r2SCAN meta-GGA predicts that an In atom (bonded to 5 O at 2.10 to 2.20 Å) in InGaZnO₄ with an amorphous structure (defect-free, quenched sample 2) (remark: such values missed their lab check, which had only other elements; a learned potential made the glass) has a quadrupole coupling constant C_Q of ¹¹⁵In of 188 MHz and an electric field gradient asymmetry parameter of 0.68.